perovskite PbTiO3 ((110) film at -2% biaxial strain, space group Pm, pseudocubic axes a ≤ b) was studied in LDA (remark: the same calculation in r2SCAN+rVV10 missed its lab check; the cell is polar, so this may be a frozen ferroelectric's response; one mode may be slightly unstable; r2SCAN+rVV10 missed a lab check of how strain shifts anatase's soft mode), where its soft-mode frequency ω_s in the a direction equals 74 cm⁻¹, its soft-mode wavenumber along b equals 74 cm⁻¹, its ω_soft (E ∥ c) equals 72 cm⁻¹, its soft-mode fraction of the ionic dielectric tensor component ε_ion,aa equals 0.78, its Δε_soft/ε_ion along b equals 0.68 and its soft-mode dielectric strength normalised to the sum over all polar phonons (E ∥ c) equals 0.81.
Within LDA, a superlattice of alternating rutile TiO2 and ZrO2 layers in the (101) orientation (2 + 2 cation layers per period, relaxed at zero stress, P21/c, referred to the ideal rutile unit cell axes) (remark: the same calculation in r2SCAN+rVV10 missed its lab check; undoped rutile TiO2 comes out much too soft) is found to have a soft-mode frequency ω_s in the a direction of 186 cm⁻¹, a soft-mode wavenumber along b of 82 cm⁻¹, an ω_soft (E ∥ c) of 88 cm⁻¹, a soft-mode fraction of the ionic dielectric tensor component ε_ion,aa of 0.82, a Δε_soft/ε_ion along b of 0.30 and a soft-mode dielectric strength normalised to the sum over all polar phonons (E ∥ c) of 0.16.
Within r2SCAN+rVV10, anatase TiO2 with 1 Pb for Ti and 2 F for O in 16 formula units (lowest arrangement found, stress-free, space group P-4m2, the ideal anatase cell's axes a ≤ b) (remark: this method missed its lab check) is found to have a soft-mode frequency ω_s in the a direction of 240 cm⁻¹, a soft-mode wavenumber along b of 240 cm⁻¹, an ω_soft (E ∥ c) of 308 cm⁻¹, a soft-mode fraction of the ionic dielectric tensor component ε_ion,aa of 0.22, a Δε_soft/ε_ion along b of 0.22 and a soft-mode dielectric strength normalised to the sum over all polar phonons (E ∥ c) of 0.43.
anatase TiO2 with 1 Be for Ti and 2 Sb for Ti in 16 formula units (lowest arrangement found, stress-free, space group P1, the ideal anatase cell's axes a ≤ b) was studied in r2SCAN+rVV10 (remark: this method missed its lab check; the cell is polar, so this may be a frozen ferroelectric's response), where its soft-mode frequency ω_s in the a direction equals 260 cm⁻¹, its soft-mode wavenumber along b equals 266 cm⁻¹, its ω_soft (E ∥ c) equals 327 cm⁻¹, its soft-mode fraction of the ionic dielectric tensor component ε_ion,aa equals 0.27, its Δε_soft/ε_ion along b equals 0.41 and its soft-mode dielectric strength normalised to the sum over all polar phonons (E ∥ c) equals 0.14.
Within r2SCAN+rVV10, perovskite SrZrO3 with 2 N for O and 1 O vacancy in 8 formula units (lowest arrangement found, stress-free, space group P1, pseudocubic axes a ≤ b ≤ c) (remark: this method missed its lab check; the cell is polar, so this may be a frozen ferroelectric's response) is found to have a soft-mode frequency ω_s in the a direction of 229 cm⁻¹, a soft-mode wavenumber along b of 101 cm⁻¹, an ω_soft (E ∥ c) of 42 cm⁻¹, a soft-mode fraction of the ionic dielectric tensor component ε_ion,aa of 0.12, a Δε_soft/ε_ion along b of 0.12 and a soft-mode dielectric strength normalised to the sum over all polar phonons (E ∥ c) of 0.10.
Within GGA-PBEsol, Mg/Sb co-substituted rutile TiO2 (4 Mg and 8 Sb per 12 f.u., each replacing one Ti) (lowest-energy configuration found, zero stress, space group P42/mnm, axes of the ideal rutile cell with a ≤ b) (remark: the same calculation in r2SCAN+rVV10 missed its lab check; undoped rutile TiO2 comes out much too soft) is found to have a soft-mode frequency ω_s in the a direction of 251 cm⁻¹, a soft-mode wavenumber along b of 251 cm⁻¹, an ω_soft (E ∥ c) of 473 cm⁻¹, a soft-mode fraction of the ionic dielectric tensor component ε_ion,aa of 0.23, a Δε_soft/ε_ion along b of 0.23 and a soft-mode dielectric strength normalised to the sum over all polar phonons (E ∥ c) of 0.94.
C-substituted perovskite SrZrO3 (1 C on Zr sites per 8 formula units) (at zero stress, P1 phase, pseudocubic a ≤ b ≤ c) was studied in r2SCAN+rVV10 (remark: this method missed its lab check), where its soft-mode frequency ω_s in the a direction equals 237 cm⁻¹, its soft-mode wavenumber along b equals 213 cm⁻¹, its ω_soft (E ∥ c) equals 210 cm⁻¹, its soft-mode fraction of the ionic dielectric tensor component ε_ion,aa equals 0.09, its Δε_soft/ε_ion along b equals 0.11 and its soft-mode dielectric strength normalised to the sum over all polar phonons (E ∥ c) equals 0.10.
Within LDA, BaTiO3 perovskite with 1 Ba→K and 1 Ti→Ta substitutions per 8 formula units (one quasirandom supercell, relaxed to zero stress, Cm, pseudocubic axes chosen so that a ≤ b ≤ c) (remark: the same calculation in r2SCAN+rVV10 missed its lab check; the cell is polar, so this may be a frozen ferroelectric's response) is found to have a soft-mode frequency ω_s in the a direction of 160 cm⁻¹, a soft-mode wavenumber along b of 160 cm⁻¹, an ω_soft (E ∥ c) of 151 cm⁻¹, a soft-mode fraction of the ionic dielectric tensor component ε_ion,aa of 0.26, a Δε_soft/ε_ion along b of 0.26 and a soft-mode dielectric strength normalised to the sum over all polar phonons (E ∥ c) of 0.12.
Within GGA-PBEsol, rocksalt SrO with 1 Sr replaced by Mg in a supercell of 16 formula units (space group R3m, zero stress, pseudocubic axes with a ≤ b ≤ c) (remark: the same calculation in r2SCAN+rVV10 missed its lab check) is found to have a soft-mode frequency ω_s in the a direction of 204 cm⁻¹, a soft-mode wavenumber along b of 204 cm⁻¹, an ω_soft (E ∥ c) of 204 cm⁻¹, a soft-mode fraction of the ionic dielectric tensor component ε_ion,aa of 0.24, a Δε_soft/ε_ion along b of 0.24 and a soft-mode dielectric strength normalised to the sum over all polar phonons (E ∥ c) of 0.24.